Calculated properties

When the (100) surface of TiFeB2 [Pmn21] (7.5 Å film) is calculated with r2SCAN (remark: not the ground state), the magnetic moment per atom is 0.3 μB per atom.
We ran PET-OMAD-S+D3(BJ) (machine-learned potential) on ordered Al0.5In0.5As0.25Sb0.75 [Cmm2, no. 35] and found that its ΔEf is 0.0 eV/atom.
We ran PBEsol on a neutral Ba vacancy in Ba2ZnWO6 [Fm-3m] (40-atom cell, from the pure elements) and found that its ΔEf is 9.2 eV.
We ran PBEsol on B incorporated on the Ge sublattice (4-fold site) in ordered Ge2.5Si0.5N4 [R-3m, no. 166] (1 in 10) and found that its ΔE_sub is 2.0 eV.